Calculated properties

Calculations on a neutral Ni monovacancy (V_Ni) in YNi₂In [P6₃/mmc, no. 194] (supercell size: 32 atoms, reference: pure elements) with PBEsol yield an energy of formation of 0.68 eV.

With PBEsol, we obtain for a neutral Mn monovacancy (V_Mn) in Mn₂Cr₃AlS₈ [R3̄m, no. 166] (28-atom simulation cell) (remark: doubtful: the moment doesn't fit the electron count, so bands are partly filled on this k-mesh) a net μ_spin per cell of 3.221 μ_B and a largest local spin magnetic moment μ_spin of 3.814 μ_B.

With r2SCAN, we obtain for Hf3Zr3MnSn2 [P-62m] a lattice constant a of 7.906 Å and a c-axis lattice parameter of 3.517 Å.

Calculations on TlHfS₂F [P2₁/m, no. 11] with SevenNet-l3i5 (machine-learned potential) yield a lowest zone-center optical phonon frequency (negative if imaginary) of 25.19 cm^-1.

Calculations on a Mo substitutional on Ru (Mo_Ru) in Ru₂CoNi₂Al₅ [P4/mmm, no. 123] (sublattice concentration 1/8) with GAM (remark: doubtful) yield a largest local spin magnetic moment μ_spin of 0.644 μ_B.

With r2SCAN, we obtain for neutral Al on the Cu site (Al_Cu) in Ti₃CuAl₂ [P2/m, no. 10] (supercell size: 24 atoms, reference: pure elements) an energy of formation of -0.80 eV.

With PBEsol, we obtain for ZrPd4Al3 [R-3m] a formation energy from the elements of -0.82 eV/atom.

Calculations on the (110) face of Mg₂C (magnesium methanide) [Fm3̄m, no. 225] (slab thickness = 15.3 Å) with SCAN yield an ionization potential of 4.11 eV.

With LDA, we obtain for the (100) face of Ni₂AuCu [I4̄m2, no. 119] (slab thickness = 5.5 Å) a density of states within about 0.2 eV of the Fermi energy of 1.455 states/eV per atom and a largest local spin magnetic moment μ_spin of 0.492 μ_B.

Calculations on the (100) face of Pt₅Cu₄ [I4/mmm, no. 139] (slab thickness = 16.1 Å) with MS-B86bl yield a density of states within about 0.2 eV of the Fermi energy of 0.953 states/eV per atom.

With EAM (force field), we obtain for the (110) surface of Fe3Co3Pt2Ni2 [P4mm] (7.9 Å film) a surface energy γ of 2.07 J m-2.

Calculations on ScAg₃Zn₈ [P3m1, no. 156] with PET-OMat-S (machine-learned potential) yield an arithmetic mean of the Voigt and Reuss shear moduli of 28.70 GPa, a VRH Young's modulus of 76.82 GPa, a highest Gamma-point phonon wavenumber of the calculated cell of 282.0 cm^-1, a ScZn₂–AgZn₂ mixing energy (P63/mmc endmembers as reference) of -17.24 meV/atom, a Poisson's ratio νH in the Hill approximation of 0.339 and an isotropic aggregate VP of 3.915 km/s.